DFT results

compound	symmetry	system	functional	spin-up minus spin-down electron count in the atom's Voronoi cell [electrons]
monoclinic HfO2	P2_1/c, #14	Ag incorporated on the Hf sublattice, charge -2, spin 1/2, about C1 symmetry, nucleus: Ag with 4 O at 2.06 to 2.23 Å, part of the defect and with the most spin	r2SCAN on HSE06 geometries	0.487
4H-SiC	-	Cl–B defect pair (Cl_C–B_C), 4H polytype, charge +1, spin 1/2, on the hexagonal site of C and the quasi-cubic site of C, about Cs symmetry, nucleus: Si with 4 C at 1.88 to 1.91 Å and 1 Si at 2.61 Å, 2.61 Å from the atom with the most spin	DD-PBE0 on HSE06 geometries	0.054